Computed values

Within r2SCAN+D4, S₃O₄Cl₆ (space group C2) is found to have an energy above competing phases of 177 meV/atom.
W₂CoP₂ (space group P-4m2) was studied in DFT-r2SCAN, where its bulk modulus equals 264 GPa.